KSrCaBiO5 (Imm2)
functional: mBEEF
remark: doubtful: it includes the strain energy of another functional's geometry
ΔE_mix vs. Immm KSr2BiO5 and Immm KCa2BiO5: 6.529 meV/atom